orthorhombic VMo(112) surface (Imma) / r2SCAN / specific surface energy 2.91 J m-2
orthorhombic Al3SbAs2 (Imm2) / r2SCAN+rVV10 / shear modulus G 40 GPa / E-modulus 100 GPa